[DFT (PBEsol)] MoPtCu in P-6m2, #187: resistivity times mean free path, ρλ (mean over directions) = 11.76 10⁻¹⁶ Ω m², resistivity times mean free path, ρλ (in the basal plane) = 15.92 10⁻¹⁶ Ω m², resistivity times mean free path, ρλ (along c) = 7.731 10⁻¹⁶ Ω m², Poisson's ratio (Hill average) = 0.313, longitudinal speed of sound in a polycrystal = 5.398 km/s, transverse speed of sound in a polycrystal = 2.817 km/s
[DFT (PBEsol)] Mo2RuNi in P4/mmm: resistivity times mean free path, ρλ (mean over directions) = 7.209 10⁻¹⁶ Ω m², resistivity times mean free path, ρλ (in the basal plane) = 7.376 10⁻¹⁶ Ω m², resistivity times mean free path, ρλ (along c) = 6.897 10⁻¹⁶ Ω m², Poisson's ratio (Hill average) = 0.303, longitudinal speed of sound in a polycrystal = 6.518 km/s, transverse speed of sound in a polycrystal = 3.468 km/s
[DFT (PBEsol)] CoGa2 in P4/mmm: resistivity times mean free path, ρλ (mean over directions) = 9.082 10⁻¹⁶ Ω m², resistivity times mean free path, ρλ (in the basal plane) = 7.442 10⁻¹⁶ Ω m², resistivity times mean free path, ρλ (along c) = 16.24 10⁻¹⁶ Ω m², Poisson's ratio (Hill average) = 0.276, longitudinal speed of sound in a polycrystal = 5.524 km/s, transverse speed of sound in a polycrystal = 3.075 km/s
[DFT (PBEsol)] SrNiSi2 in R3m, #160: resistivity times mean free path, ρλ (mean over directions) = 22.18 10⁻¹⁶ Ω m², resistivity times mean free path, ρλ (in the basal plane) = 17.58 10⁻¹⁶ Ω m², resistivity times mean free path, ρλ (along c) = 46.47 10⁻¹⁶ Ω m², Poisson's ratio (Hill average) = 0.278, longitudinal speed of sound in a polycrystal = 5.684 km/s, transverse speed of sound in a polycrystal = 3.154 km/s
[DFT (PBEsol)] IrPd in P4/mmm, #123: resistivity times mean free path, ρλ (mean over directions) = 4.829 10⁻¹⁶ Ω m², resistivity times mean free path, ρλ (in the basal plane) = 4.925 10⁻¹⁶ Ω m², resistivity times mean free path, ρλ (along c) = 4.647 10⁻¹⁶ Ω m², Poisson's ratio (Hill average) = 0.304, longitudinal speed of sound in a polycrystal = 5.190 km/s, transverse speed of sound in a polycrystal = 2.754 km/s
[DFT (PBEsol)] Mo2PtRh in I4/mmm, #139: resistivity times mean free path, ρλ (mean over directions) = 7.301 10⁻¹⁶ Ω m², resistivity times mean free path, ρλ (in the basal plane) = 6.618 10⁻¹⁶ Ω m², resistivity times mean free path, ρλ (along c) = 9.199 10⁻¹⁶ Ω m², Poisson's ratio (Hill average) = 0.265, longitudinal speed of sound in a polycrystal = 6.143 km/s, transverse speed of sound in a polycrystal = 3.474 km/s
[DFT (PBEsol)] TiZrInGa in P4mm: resistivity times mean free path, ρλ (mean over directions) = 13.09 10⁻¹⁶ Ω m², resistivity times mean free path, ρλ (in the basal plane) = 9.955 10⁻¹⁶ Ω m², resistivity times mean free path, ρλ (along c) = 35.44 10⁻¹⁶ Ω m², Poisson's ratio (Hill average) = 0.273, longitudinal speed of sound in a polycrystal = 5.112 km/s, transverse speed of sound in a polycrystal = 2.856 km/s
[DFT (PBEsol)] MgZr2Rh in P4mm, #99: resistivity times mean free path, ρλ (mean over directions) = 19.43 10⁻¹⁶ Ω m², resistivity times mean free path, ρλ (in the basal plane) = 17.14 10⁻¹⁶ Ω m², resistivity times mean free path, ρλ (along c) = 26.49 10⁻¹⁶ Ω m², Poisson's ratio (Hill average) = 0.271, longitudinal speed of sound in a polycrystal = 5.032 km/s, transverse speed of sound in a polycrystal = 2.822 km/s